- monoclinic HfO2 (space group P21/c), F in an interstitial position complexed with an Y-on-Hf substitution, charge -2: DFT (r2SCAN) (remark: such values missed their lab check, which had only other elements) Hf 4f initial-state CLS (binding-energy scale, perfect-crystal reference) of one atom at a distance of 2.8 Å from the defect centre -0.36 eV, Hf 4f initial-state CLS (binding-energy scale, perfect-crystal reference) of one atom at a distance of 3.2 Å from the defect centre -0.27 eV
- ordered Hf0.5Zr0.5O2 (space group Pc), La-on-Zr substitution complexed with an Al-on-Zr substitution, polar orthorhombic phase, Hf and Zr in alternate (001) planes, charge -2: DFT (r2SCAN) (remark: such values missed their lab check, which had only other elements) Hf 4f initial-state CLS (binding-energy scale, perfect-crystal reference) of one atom at a distance of 4.9 Å from the defect centre -0.52 eV